Q: What does HSE06 give for a two-dimensional structure of NbReS2Te2 (+1.2% biaxial strain in its plane)?
A: The theoretical smallest direct gap is 1.758 eV.

Q: What does PBE give for tetragonal BaO3Ti (P4mm) (+2.4% uniaxial strain along [001])?
A: The energy relative to the unstrained cell is 0.846 meV/atom and the uniaxial stress, positive in tension is 0.978 GPa.

Task: estimate the MACE-MPA-0 (machine-learned potential) result for AlN5Sc2Y2 (R3m).
Answer: lowest optical phonon at the zone centre (negative if imaginary) 93.45 cm⁻¹

Task: estimate the r2SCAN result for NiTe4Tl2Zr (I-42m).
Answer: net magnetic moment 0.25 μB/atom

Task: estimate the LDA result for Fe2Co2Pd (I4mm) (+0.75% biaxial strain in the (100) plane).
Answer: net magnetic moment 1.74 μB/atom

Task: estimate the SCAN result for perovskite LaLuO3 (+3% uniaxial strain along [001]).
Answer: energy relative to the unstrained cell 8.413 meV/atom and uniaxial stress, positive in tension 6.342 GPa

Q: What does HSE06@PBE give for GeN8Si4Sn (Pm) (+2.4% uniaxial strain along [100])?
A: The theoretical smallest direct gap is 4.005 eV.

Q: What does PET-OMat-S (machine-learned potential) give for BInN2 (R-3m)?
A: The lowest optical phonon at the zone centre (negative if imaginary) is -537.5 cm⁻¹.

Q: What does rVV10 give for AsClV (Amm2) (-1.5% biaxial strain in the (100) plane)?
A: The density of states within about 0.4 eV of the Fermi level is 0.647 states/eV per atom and the spin polarisation near the Fermi level is 6.16 %.

Task: estimate the LDA result for GaGeSiO6 (P2) (+1.5% biaxial strain in the (010) plane, other dimensions held).
Answer: density of states within about 0.2 eV of the Fermi level 0.878 states/eV per atom, energy relative to the unstrained cell 3.185 meV/atom and mean in-plane stress, positive in tension 2.477 GPa

Task: estimate the PBE+U result for FeMn3O7Si (P6_3).
Answer: formation energy -2.20 eV/atom

Task: estimate the rSCAN result for N2NbTi (P4/mmm) (remark: doubtful).
Answer: mean Fermi velocity 7.759 10⁵ m/s